First-principles data

r2SCAN predicts that Ba4MgSb3O12 [Im-3m] has a minimum Sb–O interatomic distance of 1.98 angstrom, a minimum Mg–O interatomic distance of 2.15 angstrom and a minimum Ba–O interatomic distance of 2.92 angstrom.